TbSnGe [Cmcm, orthorhombic] by r2SCAN → stiffness coefficient c11 138 GPa, stiffness coefficient c12 50.1 GPa, stiffness coefficient c13 60.2 GPa, stiffness coefficient c22 84.6 GPa, stiffness coefficient c23 43.3 GPa, stiffness coefficient c33 142 GPa